Simulation summary

formula	space group	system	theory	remark	result
the gas-phase dissociative ionization e⁻ + IrMeCl2 → IrCl2 + CH3⁺ + 2 e⁻	-	-	CCSD(T)//ωB97X-D3(BJ)	not checked against measurements	thermochemical threshold energy at 0 K 12.16 eV
CH3CH(CH3)NC(CH3)NC(CH2)CH3* → CH3CH(CH3)NC(CH3)NC(CH)CH3* + H* on Co/Si-terminated CoSi(100)	-	-	harmonic transition-state theory on r2SCAN+rVV10//rev-vdW-DF2	the same calculation in rev-vdW-DF2 missed its lab check on barriers; the slab's lower magnetic state isn't used	log10 of the forward rate constant in s⁻¹ (200 °C) 0.4; log10 of the forward rate constant in s⁻¹ (300 °C) 2.8; log10 of the forward rate constant in s⁻¹ (400 °C) 4.5; log10 of the backward rate constant in s⁻¹ (300 °C, per site at unit coverages) 11.6
isolated neutral C–Br atom pair	-	different orbitals for different spins, lowest state found	scalar-relativistic r2SCAN	-	expectation value of S² (0.9 Å apart) 0.75; expectation value of S² (1 Å apart) 0.75; expectation value of S² (1.1 Å apart) 0.76; expectation value of S² (1.2 Å apart) 0.76; expectation value of S² (1.3 Å apart) 0.76; expectation value of S² (1.4 Å apart) 0.76
tetragonal BaTiO3	P4mm	Co on Ba's site	r2SCAN with HSE06 band edges	the perfect host is probably unstable at 0 K; this method missed its lab check on levels	zero phonon line (hole capture at charge 0) 1.89 eV; relaxation energy (hole capture at charge 0) 1.29 eV; mean phonon energy (hole capture at charge 0) 44 meV; lower bound on the Huang Rhys factor (hole capture at charge 0) 29.7; classical barrier to nonradiative capture (hole capture at charge 0) 0.07 eV
zinc blende gallium arsenide	No. 216	Si(Ga)–Va(As) pair, spin-polarized, total moment 1 μB at charge state +1 and 0 μB at charge state 0	DD-r2SCAN	one charge is never the lowest (negative U)	mass-weighted displacement ΔQ between the charge states (+1/0) 2.79 amu^½ Å; largest displacement of an atom between the charge states (+1/0) 0.29 Å
Al–N bond cleavage in Al(OH)2(H2O)-NHAl(OH)2(H2O) (a cluster model of AlN) by HBr in aqueous solution	-	explicit solvation by 3 extra waters, 1 molar etchant in preassociated form, direct channel, not via an adduct	r2SCAN-D4/SMD//B3LYP-D4	this method missed its lab check; the metal has fewer neighbors than in many solids, so may react far more easily than its film; the metal may hold too few waters; ωB97M-V's barriers on metals are below measured ones; forms with a further bridge, which can be much lower, were left out	Gibbs energy barrier at 25 °C (largest rise from the reactants or any minimum reached first) 69.3 kJ/mol; log10 of the Eyring rate per bond in s⁻¹ (25 °C, 1 mol/L of preassociated etchant) 0.7
isolated neutral Cl–Ti atom pair	-	lowest electronic state found, relative to the separated-atom limit	scalar-relativistic Hartree-Fock	not checked against measurements	interaction energy (1.1 Å apart) 53.72 eV; interaction energy (1.2 Å apart) 36.80 eV; interaction energy (1.3 Å apart) 24.40 eV; interaction energy (1.4 Å apart) 15.80 eV; interaction energy (1.5 Å apart) 9.687 eV; interaction energy (1.6 Å apart) 5.312 eV
a-InGaZnO4 obtained at a quenching rate of 3 K ps⁻¹	-	O atom (bonded to 1 In, 1 Ga and 2 Zn at 1.84 to 2.24 Å), defect-free quenched configuration #3	r2SCAN with semicore states	such values missed their lab check; a learned potential made the glass	quadrupole coupling C_Q of ¹⁷O -2.84 MHz
Gd-doped zinc-blende AlN (25% of cations replaced)	-	cell and ions relaxed to zero stress, single Al36Gd12N48 SQS cell	PBEsol	not checked against measurements	energy relative to the wurtzite phase 102.3 meV per formula unit
TaSi2	P6222	Mn migration by the interstitial mechanism	RPBE on r2SCAN geometries	not checked against measurements	migration barrier (along [001]) 2.24 eV; migration barrier (in all three dimensions) 2.50 eV; solution energy at the highest saddle (against bulk Mn) 4.15 eV
B at the hcp Ru Σ13 (31-40)[0001] symmetric tilt boundary	-	optimal segregation site, A = 0.83 nm² per solute atom	r²SCAN	-	shortest B-Ru distance from the solute 2.01 Å; Bader charge of the B solute -0.08 e; Voronoi volume of the B solute 10.1 Å³
polar orthorhombic (space group No. 29) ZrO2 co-substituted with Y (6.25% of cation sites) and Gd (6.25% of cation sites) plus compensating O-site vacancies (3.12% of O sites)	-	cell and ions relaxed to zero stress, single Zr28Y2Gd2O62 SQS cell	r2SCAN+rVV10	a more distorted form of the stress-free polar phase is lower	volume per cation site 34.83 Å³; mean polar displacement of the anions from their fluorite sites 0.239 Å
the gas-phase silylation Al(CH3CH(CH3)O)(CH3)2 + SiH4 → Al(SiH3)(CH3)2 + CH3CH(CH3)OH	-	-	ωB97M-V//ωB97X-D3(BJ)	-	Eckart tunneling factor at the highest transition state (100 °C) 1; Eckart tunneling factor at the highest transition state (200 °C) 1; Eckart tunneling factor at the highest transition state (300 °C) 1; Eckart tunneling factor at the highest transition state (400 °C) 1
gas-phase dissociative ionization e⁻ + Nb(NtBu)F → Nb(NtBu)⁺ + F + 2 e⁻	-	-	PBE0-D3(BJ)//ωB97X-D3(BJ)	not checked against measurements	thermochemical threshold energy at 0 K 12.28 eV
pristine (111) face of Cu2O	-	ordered monolayer of the thiol C6H5F9S (R-SH → RS* + H*, R = 1H,1H,2H,2H-perfluorohexyl, H* on a surface anion)	r2SCAN+rVV10 on rev-vdW-DF2 geometries	this kind of calculation missed its lab check; a non-stoichiometric surface may be more stable; at one density or more, includes a rearrangement of the surface	packing density with the lowest energy per molecule (out of 1.61, 2.15 and 3.23) 1.61 molecules/nm²
isolated neutral O–Kr atom pair	-	lowest electronic state found, relative to the separated-atom limit	scalar-relativistic MP2	not checked against measurements	interaction energy (0.45 Å apart) 825.5 eV; interaction energy (0.5 Å apart) 612.8 eV; interaction energy (0.6 Å apart) 357.5 eV; interaction energy (0.7 Å apart) 214.5 eV; interaction energy (0.8 Å apart) 126.7 eV; interaction energy (0.9 Å apart) 73.73 eV